Within HSE06+SOC, holes in SrCuScS3 (space group Cmcm) is found to have a Seebeck coefficient S at T = 300 K and doping concentration 1e+18 cm⁻³ of 479 μV K⁻¹, a Seebeck coefficient S at T = 300 K and doping concentration 1e+19 cm⁻³ of 288 μV K⁻¹, a Seebeck coefficient S at T = 300 K and doping concentration 1e+20 cm⁻³ of 139 μV K⁻¹ and a Seebeck coefficient S at T = 300 K and doping concentration 1e+21 cm⁻³ of 55 μV K⁻¹.

Within r²SCAN+SOC, free holes in ZrSiTe (space group P4/nmm) (remark: The undoped crystal's own electrons and holes change the coefficient by 10 μV/K or more up to 10²¹ per cm³ at 300 K, up to 10²¹ at 600 K and up to 10²¹ at 900 K, and the second set's often at heavier doping and lower temperature too. Those values, of which some even have their sign reversed, hang on the overlap, and on giving electrons and holes the same relaxation time. r2SCAN can close a real gap. HSE06 gives these bands no gap) is found to have a Seebeck coefficient S at T = 300 K and doping concentration 1e+18 cm⁻³ of -4 μV K⁻¹ and a Seebeck coefficient S at T = 300 K and doping concentration 1e+19 cm⁻³ of -4 μV K⁻¹.

Free holes in InAsTe3 (space group P21/m) was studied in HSE06+SOC, where its Seebeck coefficient S at T = 300 K and doping concentration 1e+18 cm⁻³ equals 10 μV K⁻¹.

Holes in Pb(OH)I (space group Pnma) was studied in r²SCAN+SOC, where its Seebeck coefficient S at T = 300 K and doping concentration 1e+18 cm⁻³ equals 609 μV K⁻¹, its Seebeck coefficient S at T = 300 K and doping concentration 1e+19 cm⁻³ equals 412 μV K⁻¹, its Seebeck coefficient S at T = 300 K and doping concentration 1e+20 cm⁻³ equals 224 μV K⁻¹ and its Seebeck coefficient S at T = 300 K and doping concentration 1e+21 cm⁻³ equals 91 μV K⁻¹.

Within HSE06+SOC, free holes in α-KHF2 (space group I4/mcm) (remark: The holes are so heavy that they may hop rather than move in bands, which the calculation assumes) is found to have a Seebeck coefficient S at T = 300 K and doping concentration 1e+18 cm⁻³ of 872 μV K⁻¹, a Seebeck coefficient S at T = 300 K and doping concentration 1e+19 cm⁻³ of 674 μV K⁻¹, a Seebeck coefficient S at T = 300 K and doping concentration 1e+20 cm⁻³ of 476 μV K⁻¹ and a Seebeck coefficient S at T = 300 K and doping concentration 1e+21 cm⁻³ of 279 μV K⁻¹.

Electrons in La3CuSiSe7 (space group P63) was studied in r²SCAN+SOC, where its Seebeck coefficient S at T = 300 K and doping concentration 1e+21 cm⁻³ equals -19 μV K⁻¹.

Within HSE06+SOC, electron carriers in 57R-SiC is found to have a Seebeck coefficient S at T = 300 K and doping concentration 1e+18 cm⁻³ of -448 μV K⁻¹, a Seebeck coefficient S at T = 300 K and doping concentration 1e+19 cm⁻³ of -250 μV K⁻¹, a Seebeck coefficient S at T = 300 K and doping concentration 1e+20 cm⁻³ of -75 μV K⁻¹ and a Seebeck coefficient S at T = 300 K and doping concentration 1e+21 cm⁻³ of -40 μV K⁻¹.

Within HSE06+SOC, electrons in Li2Sb (space group P-62c) is found to have a Seebeck coefficient S at T = 300 K and doping concentration 1e+18 cm⁻³ of 2 μV K⁻¹ and a Seebeck coefficient S at T = 300 K and doping concentration 1e+19 cm⁻³ of 2 μV K⁻¹.

Free holes in kyawthuite (BiSbO4) was studied in HSE06+SOC, where its Seebeck coefficient S at T = 300 K and doping concentration 1e+18 cm⁻³ equals 772 μV K⁻¹, its Seebeck coefficient S at T = 300 K and doping concentration 1e+19 cm⁻³ equals 573 μV K⁻¹, its Seebeck coefficient S at T = 300 K and doping concentration 1e+20 cm⁻³ equals 375 μV K⁻¹ and its Seebeck coefficient S at T = 300 K and doping concentration 1e+21 cm⁻³ equals 179 μV K⁻¹.

Within HSE06+SOC, electrons in CsSCN (space group Pnma) is found to have a Seebeck coefficient S at T = 300 K and doping concentration 1e+18 cm⁻³ of -618 μV K⁻¹, a Seebeck coefficient S at T = 300 K and doping concentration 1e+19 cm⁻³ of -420 μV K⁻¹, a Seebeck coefficient S at T = 300 K and doping concentration 1e+20 cm⁻³ of -226 μV K⁻¹ and a Seebeck coefficient S at T = 300 K and doping concentration 1e+21 cm⁻³ of -62 μV K⁻¹.

Free holes in Fe3Mg4Ca4H22 (space group P-43m) was studied in HSE06+SOC (remark: The holes are so heavy that they may hop rather than move in bands, which the calculation assumes), where its Seebeck coefficient S at T = 300 K and doping concentration 1e+18 cm⁻³ equals 835 μV K⁻¹, its Seebeck coefficient S at T = 300 K and doping concentration 1e+19 cm⁻³ equals 636 μV K⁻¹, its Seebeck coefficient S at T = 300 K and doping concentration 1e+20 cm⁻³ equals 438 μV K⁻¹ and its Seebeck coefficient S at T = 300 K and doping concentration 1e+21 cm⁻³ equals 238 μV K⁻¹.

Holes in CaNiF6 (space group R-3) was studied in HSE06+SOC (remark: The holes are so heavy that they may hop rather than move in bands, which the calculation assumes), where its Seebeck coefficient S at T = 300 K and doping concentration 1e+18 cm⁻³ equals 819 μV K⁻¹, its Seebeck coefficient S at T = 300 K and doping concentration 1e+19 cm⁻³ equals 621 μV K⁻¹, its Seebeck coefficient S at T = 300 K and doping concentration 1e+20 cm⁻³ equals 422 μV K⁻¹ and its Seebeck coefficient S at T = 300 K and doping concentration 1e+21 cm⁻³ equals 225 μV K⁻¹.

Free holes in BiSb3Te6 (space group Cm) was studied in HSE06+SOC, where its Seebeck coefficient S at T = 300 K and doping concentration 1e+21 cm⁻³ equals 25 μV K⁻¹.

Electron carriers in K2P3 (space group Fmmm) was studied in HSE06+SOC, where its Seebeck coefficient S at T = 300 K and doping concentration 1e+18 cm⁻³ equals -453 μV K⁻¹, its Seebeck coefficient S at T = 300 K and doping concentration 1e+19 cm⁻³ equals -259 μV K⁻¹, its Seebeck coefficient S at T = 300 K and doping concentration 1e+20 cm⁻³ equals -99 μV K⁻¹ and its Seebeck coefficient S at T = 300 K and doping concentration 1e+21 cm⁻³ equals -72 μV K⁻¹.

Within HSE06+SOC, free holes in HfGeTe (space group P4/nmm) is found to have a Seebeck coefficient S at T = 300 K and doping concentration 1e+18 cm⁻³ of 2 μV K⁻¹, a Seebeck coefficient S at T = 300 K and doping concentration 1e+19 cm⁻³ of 2 μV K⁻¹, a Seebeck coefficient S at T = 300 K and doping concentration 1e+20 cm⁻³ of 1 μV K⁻¹ and a Seebeck coefficient S at T = 300 K and doping concentration 1e+21 cm⁻³ of -4 μV K⁻¹.

Electron carriers in In5Sr3 (space group Cmcm) was studied in r²SCAN+SOC (remark: The undoped crystal's own electrons and holes change the coefficient by 10 μV/K or more up to 10²¹ per cm³ at 300 K, up to 10²¹ at 600 K and up to 10²¹ at 900 K, and the second set's often at heavier doping and lower temperature too. Those values, of which some even have their sign reversed, hang on the overlap, and on giving electrons and holes the same relaxation time. r2SCAN can close a real gap. HSE06 gives these bands no gap), where its Seebeck coefficient S at T = 300 K and doping concentration 1e+18 cm⁻³ equals 5 μV K⁻¹, its Seebeck coefficient S at T = 300 K and doping concentration 1e+19 cm⁻³ equals 5 μV K⁻¹ and its Seebeck coefficient S at T = 300 K and doping concentration 1e+20 cm⁻³ equals 5 μV K⁻¹.

Within HSE06+SOC, electron carriers in ScCuOSe (space group P4/nmm) is found to have a Seebeck coefficient S at T = 300 K and doping concentration 1e+18 cm⁻³ of -663 μV K⁻¹, a Seebeck coefficient S at T = 300 K and doping concentration 1e+19 cm⁻³ of -465 μV K⁻¹, a Seebeck coefficient S at T = 300 K and doping concentration 1e+20 cm⁻³ of -271 μV K⁻¹ and a Seebeck coefficient S at T = 300 K and doping concentration 1e+21 cm⁻³ of -104 μV K⁻¹.

Electrons in BaSb2F12 (space group P-1) was studied in r²SCAN+SOC, where its Seebeck coefficient S at T = 300 K and doping concentration 1e+21 cm⁻³ equals -24 μV K⁻¹.

Within HSE06+SOC, free holes in FeAs4 (space group C2/m) is found to have a Seebeck coefficient S at T = 300 K and doping concentration 1e+21 cm⁻³ of 19 μV K⁻¹.

Electron carriers in ReP3 (space group Pnma) was studied in HSE06+SOC, where its Seebeck coefficient S at T = 300 K and doping concentration 1e+18 cm⁻³ equals -424 μV K⁻¹, its Seebeck coefficient S at T = 300 K and doping concentration 1e+19 cm⁻³ equals -234 μV K⁻¹, its Seebeck coefficient S at T = 300 K and doping concentration 1e+20 cm⁻³ equals -106 μV K⁻¹ and its Seebeck coefficient S at T = 300 K and doping concentration 1e+21 cm⁻³ equals -67 μV K⁻¹.

Holes in GaSe (space group P-6m2) was studied in r²SCAN+SOC, where its Seebeck coefficient S at T = 300 K and doping concentration 1e+21 cm⁻³ equals 27 μV K⁻¹.

Electron carriers in ordered GeTe0.8Se0.2 (space group C2/m) was studied in HSE06+SOC, where its Seebeck coefficient S at T = 300 K and doping concentration 1e+21 cm⁻³ equals -70 μV K⁻¹.

Free holes in ZnCaOS (space group P63mc) was studied in HSE06+SOC, where its Seebeck coefficient S at T = 300 K and doping concentration 1e+18 cm⁻³ equals 542 μV K⁻¹, its Seebeck coefficient S at T = 300 K and doping concentration 1e+19 cm⁻³ equals 349 μV K⁻¹, its Seebeck coefficient S at T = 300 K and doping concentration 1e+20 cm⁻³ equals 180 μV K⁻¹ and its Seebeck coefficient S at T = 300 K and doping concentration 1e+21 cm⁻³ equals 58 μV K⁻¹.

Within HSE06+SOC, free holes in Lu2Ge2O7 (space group C2/m) is found to have a Seebeck coefficient S at T = 300 K and doping concentration 1e+18 cm⁻³ of 708 μV K⁻¹, a Seebeck coefficient S at T = 300 K and doping concentration 1e+19 cm⁻³ of 509 μV K⁻¹, a Seebeck coefficient S at T = 300 K and doping concentration 1e+20 cm⁻³ of 313 μV K⁻¹ and a Seebeck coefficient S at T = 300 K and doping concentration 1e+21 cm⁻³ of 140 μV K⁻¹.

Electron carriers in ZnS (space group P63mc) was studied in HSE06+SOC, where its Seebeck coefficient S at T = 300 K and doping concentration 1e+18 cm⁻³ equals -289 μV K⁻¹, its Seebeck coefficient S at T = 300 K and doping concentration 1e+19 cm⁻³ equals -117 μV K⁻¹ and its Seebeck coefficient S at T = 300 K and doping concentration 1e+20 cm⁻³ equals -30 μV K⁻¹.

Within HSE06+SOC, electron carriers in Rb2Si2O5 (space group C2/c) is found to have a Seebeck coefficient S at T = 300 K and doping concentration 1e+20 cm⁻³ of -65 μV K⁻¹.

Free holes in antiperovskite Sr3GeO (space group Pnma) was studied in r²SCAN+SOC (remark: The undoped crystal's own electrons and holes change the coefficient by 10 μV/K or more up to 10¹⁸ per cm³ at 600 K and up to 10¹⁹ at 900 K, and the second set's often at heavier doping and lower temperature too. Those values hang on the gap, and on giving electrons and holes the same relaxation time. r2SCAN usually makes a gap too narrow. HSE06 gives these bands a gap of 0.70 eV), where its Seebeck coefficient S at T = 300 K and doping concentration 1e+21 cm⁻³ equals 30 μV K⁻¹.

Within r²SCAN+SOC, free holes in Sn2InBi3Se8 (space group C2/m) (remark: The undoped crystal's own electrons and holes change the coefficient by 10 μV/K or more up to 10²⁰ per cm³ at 300 K, up to 10²⁰ at 600 K and up to 10²¹ at 900 K, and the second set's often at heavier doping and lower temperature too. Those values, of which some even have their sign reversed, hang on the gap, and on giving electrons and holes the same relaxation time. r2SCAN usually makes a gap too narrow. HSE06 gives these bands a gap of 0.08 eV) is found to have a Seebeck coefficient S at T = 300 K and doping concentration 1e+19 cm⁻³ of 21 μV K⁻¹.

Within r²SCAN+SOC, electrons in Ni2W(CN)8 (space group I4/mcm) (remark: The undoped crystal's own electrons and holes change the coefficient by 10 μV/K or more up to 10¹⁸ per cm³ at 900 K, and the second set's often at heavier doping and lower temperature too. Those values hang on the gap, and on giving electrons and holes the same relaxation time. r2SCAN usually makes a gap too narrow) is found to have a Seebeck coefficient S at T = 300 K and doping concentration 1e+21 cm⁻³ of -68 μV K⁻¹.

Free holes in PdP2 (space group C2/c) was studied in HSE06+SOC, where its Seebeck coefficient S at T = 300 K and doping concentration 1e+18 cm⁻³ equals 616 μV K⁻¹, its Seebeck coefficient S at T = 300 K and doping concentration 1e+19 cm⁻³ equals 418 μV K⁻¹, its Seebeck coefficient S at T = 300 K and doping concentration 1e+20 cm⁻³ equals 224 μV K⁻¹ and its Seebeck coefficient S at T = 300 K and doping concentration 1e+21 cm⁻³ equals 63 μV K⁻¹.

Holes in marcasite FeTe2 (space group Pnnm) was studied in HSE06+SOC, where its Seebeck coefficient S at T = 300 K and doping concentration 1e+18 cm⁻³ equals 421 μV K⁻¹, its Seebeck coefficient S at T = 300 K and doping concentration 1e+19 cm⁻³ equals 230 μV K⁻¹, its Seebeck coefficient S at T = 300 K and doping concentration 1e+20 cm⁻³ equals 80 μV K⁻¹ and its Seebeck coefficient S at T = 300 K and doping concentration 1e+21 cm⁻³ equals 18 μV K⁻¹.

Electrons in ScNiSi3 (space group Cmmm) was studied in r²SCAN+SOC (remark: The undoped crystal's own electrons and holes change the coefficient by 10 μV/K or more up to 10²¹ per cm³ at 300 K, up to 10²¹ at 600 K and up to 10²¹ at 900 K, and the second set's often at heavier doping and lower temperature too. Those values, of which some even have their sign reversed, hang on the overlap, and on giving electrons and holes the same relaxation time), where its Seebeck coefficient S at T = 300 K and doping concentration 1e+18 cm⁻³ equals 2 μV K⁻¹, its Seebeck coefficient S at T = 300 K and doping concentration 1e+19 cm⁻³ equals 2 μV K⁻¹, its Seebeck coefficient S at T = 300 K and doping concentration 1e+20 cm⁻³ equals 2 μV K⁻¹ and its Seebeck coefficient S at T = 300 K and doping concentration 1e+21 cm⁻³ equals 4 μV K⁻¹.